Computed values

compound; symmetry; system; functional; remark; result; measured
tetragonal K₂PdBr₄ (dipotassium tetrabromopalladate); P4/mmm, No. 123; -; RPBE; -; energy of formation -1.2 eV/atom; formation enthalpy -908.8 kJ/mol
tetragonal Mn₂Rh₃Au₃; P4̄m2, No. 115; -; MACE-MPA-0 (machine-learned potential); -; energy of formation -0.1 eV/atom; -
AlB2-type yttrium diboride; -; -; r2SCAN meta-GGA; without LO-TO splitting; top optical phonon 609 cm-1; -
tetragonal K₃TaO₈; I4̄2m, No. 121; +0.75% biaxial strain in the (001) plane; r2SCAN+D3(BJ)-ATM; doubtful; hole mass (harmonic mean over directions) 3.898 m_e; -